amorphous In-Ga-Zn oxide (In:Ga:Zn = 2:3:1), O atom (bonded to 1 In and 2 Ga; 2.97 Å from the defect) at an O vacancy holding two H (charge +2; as one H on metal and a hydroxyl; the missing O was bonded to 1 In and 2 Ga; nearest metals Ga at 1.8 Å, In at 2.2 Å, Ga at 2.5 Å, Ga at 3.4 Å and Ga at 3.8 Å)
functional: DFT-r2SCAN
remark: such values missed their lab check; a learned potential made the glass
quadrupole coupling C_Q of ¹⁷O: 4.35 MHz
field-gradient asymmetry η: 0.27

amorphous In-Ga-Zn oxide (In:Ga:Zn = 1:4:1), O atom (bonded to 1 In and 2 Ga; 3.03 Å from the defect) at an O vacancy (charge 0; the missing O was bonded to 1 Ga and 2 Zn; nearest metals Zn at 1.5 Å, Ga at 1.7 Å, Zn at 1.9 Å, Ga at 3.2 Å and In at 3.6 Å)
functional: LAK on r2SCAN geometries
remark: such values missed their lab check; a learned potential made the glass; includes a lasting rearrangement of the glass
quadrupole coupling C_Q of ¹⁷O: 4.79 MHz

a-In-Ga-O (cation ratio In:Ga = 1:5), O atom (bonded to 3 Ga; 2.66 Å from the defect) at an O vacancy with two H 4.0 and 5.8 Å away (charge +2; as one H on metal and a hydroxyl; the missing O was bonded to 3 Ga; the metals nearest to the vacant site are Ga at 2.1 Å, Ga at 2.2 Å, Ga at 2.6 Å, Ga at 2.8 Å and Ga at 3.0 Å)
functional: HSE06 on r2SCAN geometries
remark: such values missed their lab check; a learned potential made the glass; includes a lasting rearrangement of the glass
quadrupole coupling C_Q of ¹⁷O: 5.91 MHz

a-Ga-Zn-O (cation ratio Ga:Zn = 1:1), O atom (bonded to 3 Ga and 1 Zn; 3.30 Å from the defect) at interstitial H (charge -1; as a hydroxyl; nearest metals Ga at 2.4 Å, Zn at 2.5 Å, Zn at 2.5 Å, Ga at 2.8 Å and Ga at 3.0 Å)
functional: HSE06 on r2SCAN geometries
remark: such values missed their lab check; a learned potential made the glass; metals trap two of the electrons; the sign means little, as η is near 1
quadrupole coupling C_Q of ¹⁷O: 2.39 MHz

a-In-Zn-O (cation ratio In:Zn = 5:1), O atom (bonded to 4 In; 3.78 Å from the defect) at interstitial H (charge -1; as a hydroxyl; nearest metals In at 2.4 Å, In at 2.7 Å, In at 2.8 Å, In at 2.8 Å and Zn at 3.2 Å)
functional: HSE06 on r2SCAN geometries
remark: such values missed their lab check; a learned potential made the glass; it may ionize in a larger cell; metals trap two of the electrons, and in HSE06 such forms are almost never as stable as charge +1; includes a lasting rearrangement of the glass
quadrupole coupling C_Q of ¹⁷O: 2.36 MHz

amorphous In-Zn oxide (In:Zn = 1:1), O atom (bonded to 4 Zn; 2.88 Å from the defect) at an O vacancy holding two H (charge 0; as two H on metals; the missing O was bonded to 3 In; nearest metals In at 1.9 Å, In at 2.3 Å, In at 2.4 Å, Zn at 3.2 Å and Zn at 3.3 Å)
functional: HSE06 on r2SCAN geometries
remark: such values missed their lab check; a learned potential made the glass; includes a lasting rearrangement of the glass
quadrupole coupling C_Q of ¹⁷O: 3.07 MHz

a-Ga-Zn-O (cation ratio Ga:Zn = 2:1), O atom (bonded to 3 Ga; 2.76 Å from the defect) at an O vacancy holding one H (charge -1; as H on metal; the missing O was bonded to 3 Ga; nearest metals Ga at 1.5 Å, Ga at 1.7 Å, Ga at 2.1 Å, Zn at 3.6 Å and Ga at 3.6 Å)
functional: DFT-r2SCAN
remark: such values missed their lab check; a learned potential made the glass; metals trap two of the electrons
quadrupole coupling C_Q of ¹⁷O: 5.77 MHz
field-gradient asymmetry η: 0.54

a-In–Ga–Zn–O with cation ratio In:Ga:Zn = 4:1:1, O atom (bonded to 2 In, 1 Ga and 1 Zn at 1.99 to 2.17 Å), defect-free, quenched sample 5
functional: DFT-r2SCAN
remark: such values missed their lab check; a learned potential made the glass; the sign means little, as η is near 1
quadrupole coupling C_Q of ¹⁷O: -2.00 MHz
field-gradient asymmetry η: 0.92

a-In–Ga–Zn–O with cation ratio In:Ga:Zn = 2:1:1, O atom (bonded to 4 In; 3.56 Å from the defect) at an O vacancy holding one H (charge -1; as H on metal; the missing O was bonded to 1 In and 2 Ga; nearest metals Ga at 1.9 Å, Ga at 2.0 Å, In at 2.3 Å, In at 3.0 Å and Zn at 3.5 Å)
functional: HSE06 on r2SCAN geometries
remark: such values missed their lab check; a learned potential made the glass; it may ionize in a larger cell; metals trap two of the electrons, and in HSE06 such forms are almost never as stable as charge +1
quadrupole coupling C_Q of ¹⁷O: 1.52 MHz

a-Ga-Zn-O (cation ratio Ga:Zn = 1:5), O atom (bonded to 1 Ga and 2 Zn; 2.79 Å from the defect) at an O vacancy holding two H (charge +2; as one H on metal and a hydroxyl; the missing O was bonded to 1 Ga and 3 Zn; nearest metals Ga at 1.7 Å, Zn at 2.1 Å, Zn at 2.1 Å, Zn at 2.3 Å and Zn at 3.4 Å)
functional: DFT-r2SCAN
remark: such values missed their lab check; a learned potential made the glass
quadrupole coupling C_Q of ¹⁷O: 4.77 MHz
field-gradient asymmetry η: 0.21

a-In-Ga-O (cation ratio In:Ga = 1:2), O atom (bonded to 2 In and 1 Ga; to 1 In and 2 Ga without the defect; 3.13 Å from the defect) at an O vacancy (charge +2; the missing O was bonded to 1 In and 2 Ga; nearest metals In at 2.1 Å, Ga at 2.2 Å, Ga at 2.4 Å, Ga at 3.0 Å and Ga at 3.7 Å)
functional: HSE06 on r2SCAN geometries
remark: such values missed their lab check; a learned potential made the glass; includes a lasting rearrangement of the glass
quadrupole coupling C_Q of ¹⁷O: 2.07 MHz

a-In–Ga–Zn–O with cation ratio In:Ga:Zn = 5:1:6, O atom (bonded to 4 In; 2.76 Å from the defect) at an O vacancy with one H 2.4 Å away (charge -1; as H on metal; the missing O was bonded to 1 In and 2 Zn; the metals nearest to the vacant site are Zn at 1.5 Å, Zn at 1.6 Å, In at 2.4 Å, Zn at 2.8 Å and Zn at 2.9 Å)
functional: HSE06 on r2SCAN geometries
remark: such values missed their lab check; a learned potential made the glass; it may ionize in a larger cell; metals trap two of the electrons, and in HSE06 such forms are almost never as stable as charge +1
quadrupole coupling C_Q of ¹⁷O: -1.85 MHz

amorphous In-Ga-Zn oxide (In:Ga:Zn = 2:1:2), O atom (bonded to 1 In, 1 Ga and 2 Zn; 3.32 Å from the defect) at an O vacancy holding two H (charge +2; as one H on metal and a hydroxyl; the missing O was bonded to 2 In and 1 Zn; nearest metals In at 1.8 Å, Zn at 2.5 Å, Zn at 2.7 Å, In at 2.8 Å and Zn at 3.2 Å)
functional: DFT-r2SCAN
remark: such values missed their lab check; a learned potential made the glass; the structure isn't a minimum in HSE06; includes a lasting rearrangement of the glass
quadrupole coupling C_Q of ¹⁷O: 1.73 MHz
field-gradient asymmetry η: 0.42

a-In–Ga–Zn–O with cation ratio In:Ga:Zn = 5:1:3, O atom (bonded to 3 In and 1 Zn; 3.24 Å from the defect) at an O vacancy (charge +2; the missing O was bonded to 2 In and 2 Zn; nearest metals Zn at 2.4 Å, In at 2.6 Å, Zn at 2.6 Å, In at 2.7 Å and In at 3.3 Å)
functional: HSE06 on r2SCAN geometries
remark: such values missed their lab check; a learned potential made the glass; includes a lasting rearrangement of the glass
quadrupole coupling C_Q of ¹⁷O: 1.71 MHz

a-In–Ga–Zn–O with cation ratio In:Ga:Zn = 3:1:2, O atom (of a hydroxyl; neighbours Ga at 1.86 Å (which has 5 O), In at 2.11 Å (6 O); H at 1.015 Å; 1.01 Å from the defect) at interstitial H (charge +1; as a hydroxyl; nearest metals Ga at 2.3 Å, In at 2.7 Å, In at 2.7 Å, In at 2.9 Å and In at 2.9 Å)
functional: DFT-r2SCAN
remark: such values missed their lab check; a learned potential made the glass; includes a lasting rearrangement of the glass
quadrupole coupling C_Q of ¹⁷O: 5.76 MHz
field-gradient asymmetry η: 0.48

amorphous In-Zn oxide (In:Zn = 1:3), O atom (bonded to 1 In and 2 Zn; 1.56 Å from the defect) at interstitial H (charge +1; as a hydroxyl; nearest metals Zn at 2.3 Å, Zn at 2.4 Å, In at 2.6 Å, In at 2.8 Å and In at 2.9 Å)
functional: DFT-r2SCAN
remark: such values missed their lab check; a learned potential made the glass
quadrupole coupling C_Q of ¹⁷O: -3.10 MHz
field-gradient asymmetry η: 0.84